Formula; Space group; System; Theory; Calculated band-gap energy [eV]; measured
cubic CaRh2O4; #227; uniaxial strain ε = +4.5% along [111]; PBEsol; 1.00; -
orthorhombic CdZnGe4O10; #38; -2.4% isotropic strain within the (001) plane; HSE06; 2.90; -
cubic calcium titanium oxide; #221; -; PBEsol0; 3.96; CaTiO3 (perovskite, Pnma): band gap 3.5 eV (approximate)
tetragonal C3Si; #115; -; GW (G0W0 from PBE); 2.07; -